First-principles data

| compound | space group | method | self-trapping energy E$_{ST}$ of a hole [eV] | depth of the hole polaron level [eV] |
|---|---|---|---|---|
| Sr3TeO6 | P21/c | r2SCAN | 0.75 | 2.11 |
| orthorhombic Al$_{2}$Mo$_{3}$O$_{12}$ | - | r2SCAN | 0.44 | 1.32 |
| triclinic (N$_{2}$O)(SO$_{2}$F$_{2}$)$_{2}$ | P1, no. 1 | r2SCAN+rVV10 | 0.09 | 0.31 |
| YAgF4 | P3 | r2SCAN | 1.42 | 2.96 |
| corundum-type Mg4Ta2O9 | P-3c1 | r2SCAN | 0.86 | 2.26 |
| monoclinic Rb$_{2}$ZnBr$_{4}$ | P2$_{1}$/m, no. 11 | r2SCAN | 0.76 | 2.27 |
| monoclinic K$_{2}$MgSnO$_{4}$ | Pc, no. 7 | r2SCAN | 0.76 | 1.87 |
| orthorhombic RbTlF$_{4}$ | Pbcm, no. 57 | r2SCAN | 1.46 | 4.28 |
| triclinic Li$_{2}$Ba$_{2}$(O$_{2}$)$_{3}$ | P$\bar{1}$, no. 2 | r2SCAN | 1.37 | 3.01 |
| cubic LiPa$_{3}$O$_{8}$ | Pm$\bar{3}$m, no. 221 | r2SCAN | 0.16 | 0.68 |
| rhombohedral GaO | R$\bar{3}$, no. 148 | r2SCAN | 0.48 | 1.52 |
| monoclinic NbXeF$_{7}$ | P2$_{1}$/c, no. 14 | r2SCAN+rVV10 | 1.27 | 3.47 |
| LuAlO3 | Pnma | r2SCAN | 0.47 | 1.45 |
| orthorhombic Li$_{2}$MgBr$_{4}$ | Cmmm, no. 65 | r2SCAN+rVV10 | 0.61 | 1.91 |
| tetragonal P$_{2}$O$_{5}$ | P4$_{1}$2$_{1}$2, no. 92 | r2SCAN | 0.85 | 2.28 |
| InAlBr4 | Pnna | r2SCAN | 0.81 | 2.08 |
| orthorhombic Na$_{2}$SbOF$_{5}$ | Pmn2$_{1}$, no. 31 | r2SCAN+rVV10 | 1.52 | 3.06 |
| tetragonal Na$_{4}$Li$_{2}$(O$_{2}$)(SO$_{4}$)$_{2}$ | I4/mmm, no. 139 | r2SCAN | 1.62 | 3.35 |
| orthorhombic CuB3O5 | P212121 | r2SCAN | 0.70 | 1.50 |
| tetragonal KY(C$_{2}$O$_{4}$)$_{2}$·4H$_{2}$O | I4$_{1}$/a, no. 88 | r2SCAN+rVV10 | 1.53 | 3.82 |
| monoclinic Hf$_{2}$TeO$_{6}$ | P2$_{1}$, no. 4 | r2SCAN+rVV10 | 0.42 | 1.35 |
| tetragonal BaSr$_{2}$GeO$_{5}$ | I4/mcm, no. 140 | r2SCAN | 0.60 | 1.58 |
| KLiTlGaF6 | F-43m | r2SCAN | 1.06 | 2.52 |
| trigonal Na$_{3}$Ge$_{3}$TaSi$_{2}$O$_{14}$ | P321, no. 150 | r2SCAN | 1.57 | 3.18 |